With PBE0-D3(BJ) on r²SCAN+rVV10 geometries, we obtain for one Kr atom in glassy TiSi₂O₆ (remark: not checked against measurements; a learned potential made the glass) a barrier to permeation (highest point of the easiest path through the glass, relative to the free gas, median over 5 cells) of 2.03 eV. With rev-vdW-DF2 on r²SCAN+rVV10 geometries, we obtain for one Ar atom in glassy AlN (at one cell's bottleneck, in a ring of 6 Al and 6 N atoms, centred 1.68 Å from the nearest atom of the undisturbed glass, closest contact Ar to N 2.36 Å) (remark: not checked against measurements; a learned potential made the glass; bonds of the glass change; a lower path may be missing) a barrier to permeation (highest point of the easiest path through the glass, relative to the free gas) of 7.36 eV and a barrier to diffusion (highest point of the easiest path through the glass, relative to the lowest site) of 4.03 eV.